Task: estimate the r²SCAN+rVV10 result for cubic FeRh(100) on cubic Si(100).
Answer: shortest distance across 2.30 Å and interface dipole -0.50 eV

Q: What does r²SCAN give for Sb in place of Si at the interface of CoSi2(110) on Si(110) (1.59×10¹⁴ per cm²) (remark: an idealized interface; this method failed its lab check)?
A: The shift of the electron barrier (doped less clean) is -0.12 eV.

Task: estimate the r²SCAN+rVV10 result for hexagonal TaSi$_{2}$(0001) on cubic ZrMo$_{2}$(111).
Answer: work of separation 5.10 J/m², shortest distance across 2.54 Å and contact potential -0.57 eV

Q: What does HSE06 + SOC give for the interface of Si$_{1-x}$Ge$_{x}$ (x = 0.125) with Si$_{1-x}$Ge$_{x}$ (x = 0.53125), pseudomorphic on Si$_{0.84375}$Ge$_{0.15625}$(110)?
A: The electron barrier from the first layer into the second is 0.127 eV, the hole barrier from the first layer into the second is -0.421 eV, the calculated first layer's gap is 1.072 eV and the calculated second layer's gap is 0.777 eV.

Q: What does r²SCAN give for amorphous LuScO3 on 4H-SiC (remark: a learned potential made the glass)?
A: The insulator density is 6.687 g/cm³ and the insulator's optical permittivity is 3.923.

Task: estimate the r²SCAN with HSE06 band edges result for TiS on β-Ga2O3(001) (remark: this method failed its lab check).
Answer: electron barrier -0.01 eV and hole barrier 4.19 eV

Q: What does r²SCAN+rVV10 give for monoclinic ZrS$_{3}$(001) on cubic SnTe(110)?
A: The work of separation is 0.29 J/m², the shortest distance across is 3.39 Å and the interface dipole is 0.29 eV.

Q: What does r²SCAN+rVV10 give for tetragonal TiAlN$_{2}$(001) [rock salt (100)] on hexagonal AuSn(10$\bar{1}$0)?
A: The work of separation is 1.65 J/m², the shortest distance across is 2.70 Å and the contact potential is -2.78 eV.